rutile TiO2 [P42/mnm], Ru on Ti's site, net spin 1 μB at charge -1 and 0 μB at charge -2; DFT-HSE06 (remark: depends on the cell's size); (-/2-) charge transition level above the VBM 2.75 eV; (-/2-) charge transition level below the CBM 0.67 eV